First-principles data

Within DFT-r2SCAN, Cl at the Σ27(115)[1-10] STGB in fcc Cu (one solute atom per 1.00 nm²) (remark: this method missed its lab check) is found to have a segregation energy from a substitutional site in bulk Cu (negative if bound) (most stable site) of -0.53 eV.